First-principles data

[DFT (r2SCAN)] orthorhombic Mg6Rh (space group No. 63): wavelength of the dip in reflectivity = 540 nm, minimum reflectance of the dip = 67 %
[r2SCAN+U] Ba3PaV2O9 (space group Cm): spin splitting between the valence band edges = 1.69 eV, E_CBM(opposite spin) − E_CBM = 0.74 eV